Calculations on the reaction CH2CHC* → CHCHC* + H* on Ni(111) with harmonic transition-state theory on rev-vdW-DF2 (remark: this method missed its lab check on barriers) yield a log10 of the forward rate coefficient in s⁻¹ at 200 °C of 8.8, a log10 of the forward rate coefficient in s⁻¹ at 300 °C of 9.6, a log10 of the forward rate coefficient in s⁻¹ at 400 °C of 10.1 and a log10 of the reverse rate coefficient in s⁻¹ per surface site at 300 °C, for unit coverages of the reacting species of 8.2. Calculations on a F-on-O substitution (F_O) in monoclinic HfO2 in P2_1/c (ground-state configuration in each charge state) with HSE06 (remark: not checked against measurements) yield a lowest eigenvalue of the elastic dipole tensor in charge state -1, with the Fermi level at the VBM (positive for lattice expansion) of -0.7 eV, a median eigenvalue of Pij for q = -1 and EF = Ev (positive = lattice expansion) of 3.6 eV and a P_max(q = -1, EF = E_VBM), largest eigenvalue of the elastic dipole tensor (positive = expansion) of 10.5 eV. With LAK on r²SCAN geometries, we obtain for a Ga atom (neighbours O at 1.84, 1.88, 2.01 and 2.02 Å; H at 1.67 Å; nearest metal Zn at 3.11 Å; 1.67 Å from the defect) at an O vacancy holding one H (charge -1; as H on metal; the missing O was bonded to 1 In, 1 Ga and 2 Zn; nearest metals Ga at 1.7 Å, Zn at 2.0 Å, Zn at 2.4 Å, In at 3.1 Å and Ga at 3.2 Å) in InGaZnO4 in the amorphous phase (remark: such values missed their lab check; a learned potential made the glass; it may ionize in a larger cell; metals trap two of the electrons, and in HSE06 such forms are almost never as stable as charge +1) a ⁷¹Ga quadrupolar coupling constant C_Q of 22.7 MHz and an asymmetry parameter of the nuclear quadrupole interaction of 0.40. With r²SCAN ΔSCF on r²SCAN+rVV10 geometries, we obtain for an O atom (in a molecule with no bond to the surface; bonded to C; accepting an H bond from O) of intact adsorbed CF3COOH on amorphous SiO2 with 4.1 OH per nm² (coverage 0.69 per nm²) (remark: its lab check passed, but had no case like this; one small patch, and a learned potential made the glass; the surface is metastable, as it has a lower form) an O 1s BE (vs. E_vac of the adsorbate-free surface, one-point calibration to experiment) of 538.78 eV, a binding energy offset of the oxygen 1s photoemission peak from the substrate's own peak of 0.57 eV, an initial-state component of the O 1s binding energy shift with respect to the substrate line of 0.36 eV and a ΔBE_final(O 1s) vs. substrate peak of 0.21 eV. With ωB97M-V//ωB97X-D3(BJ), we obtain for dissociative electron capture by gaseous Ir(SiH3)(CO)4 to form the Ir(CO)4⁻ anion and neutral SiH3 (remark: not checked against measurements) a thermochemical threshold at 0 K of 0.22 eV. With PBEsol, we obtain for the band of the antisymmetric N-H stretch of NH2 bonded to Si (4 modes per cell) at the reacting site before the step N-H* + HfCl4 → N-HfCl3* + HCl on silicon (100)-(2×1) surface with one NH2 group and one hydrogen atom per dimer and the groups lined up on one side of the row (cell area 1.2 nm²) a mean harmonic wavenumber weighted by IR intensity of 3485 cm^-1. With r²SCAN with semicore states, we obtain for an O atom (bonded to 3 Ga and 1 Zn at 1.92 to 2.03 Å) in amorphous GaZnO_x (Ga/Zn = 5/1) (non-defective cell, melt-quench realization 1) (remark: such values missed their lab check; a learned potential made the glass) a nuclear quadrupole coupling constant C_Q of ¹⁷O of 1.63 MHz. With LAK on r²SCAN geometries, we obtain for an In atom (bonded to 6 O at 2.15 to 2.32 Å) in amorphous In-Ga-Zn oxide (In:Ga:Zn = 1:1:4) (defect-free, quenched sample 1) (remark: such values missed their lab check, which had only other elements; a learned potential made the glass) a ¹¹⁵In quadrupole coupling C_Q (eQV_zz/h) of 142 MHz.